First-principles data

| Formula | Space group | System | Theory | Remark | ω_max(Γ) [cm⁻¹] |
|---|---|---|---|---|---|
| orthorhombic Li2CdGeSe2Te2 | Fmm2, #42 | - | HSE | without LO-TO splitting | 355 |
| tetragonal YAg2Zn2 | I4/mmm, #139 | +1.2% biaxial strain parallel to (110) | GGA-PBEsol | without LO-TO splitting | 230 |